## Zn2InAsSe2 (P3m1)
r²SCAN+rVV10 results
V/N: 24.5 Å^3/atom

## CrFe2B12 (Pnnm)
r2SCAN meta-GGA results
V/N: 7.2 Å^3/atom